{"compound": "MgGe2", "space_group": "R-3m", "method": "r2SCAN-L", "volume [Å³ per atom]": 20.7}
{"compound": "BaYCuS3", "space_group": "Cmcm", "method": "r2SCAN", "lattice constant a [Å]": 4.011, "lattice constant b [Å]": 13.52, "lattice constant c [Å]": 10.24, "density [g/cm³]": 4.619, "mean distance to the nearest neighbour [Å]": 2.537}
{"compound": "Rb3NiO2", "space_group": "P42/mnm", "system": "+0.75% uniaxial strain along [110]", "method": "r2SCAN", "density of states within about 0.4 eV of the Fermi level [states/eV per atom]": 0.466, "spin polarisation near the Fermi level [%]": -99.94, "largest spin moment on one atom [μB]": 0.799, "energy relative to the unstrained cell [meV/atom]": 34.28, "uniaxial stress, positive in tension [GPa]": 0.594}
{"compound": "Ta3Mn8Hg", "space_group": "P3m1", "method": "PBEsol", "formation energy [eV per atom]": -0.15}
{"compound": "AuAg2Sn4", "space_group": "C2/m", "method": "LDA", "density of states within about 0.2 eV of the Fermi level [states/eV per atom]": 0.396}
{"compound": "CdIn2GeBi4", "space_group": "I-42m", "method": "r2SCAN", "volume [Å³ per atom]": 36.7}
{"compound": "ScHfAu4Si2", "space_group": "Amm2", "system": "under biaxial strain of -1.6% in the (001) plane", "method": "r2SCAN+SOC", "density of states within about 0.2 eV of the Fermi level [states/eV per atom]": 0.253}
{"compound": "HfFeIr2", "space_group": "P4/mmm", "method": "r2SCAN+SOC", "density of states within about 0.2 eV of the Fermi level [states/eV per atom]": 1.013, "largest spin moment on one atom [μB]": 2.701, "largest orbital moment on one atom, in size [μB]": 0.085}
{"compound": "La2Te2S", "space_group": "R-3m", "system": "-3% biaxial strain in the (0001) plane", "method": "TASK", "hole mass (harmonic mean over directions) [m_e]": 0.701}
{"compound": "Ba2ScSnO6", "space_group": "Fm-3m", "method": "PBEsol", "density of states within about 0.4 eV of the Fermi level [states/eV per atom]": 0.715}
{"compound": "Ba2Sc2O5", "space_group": "Pbam", "system": "P = 4 GPa", "method": "PET-OMat-S (machine-learned potential)", "volume [Å³ per atom]": 15.5}
{"compound": "LaCoGe", "space_group": "P4/nmm", "system": "-1.5% biaxial strain in the (001) plane", "method": "SevenNet-l3i5 (machine-learned potential)", "energy relative to the unstrained cell [meV/atom]": 2.782, "mean in-plane stress, positive in tension [GPa]": -1.416}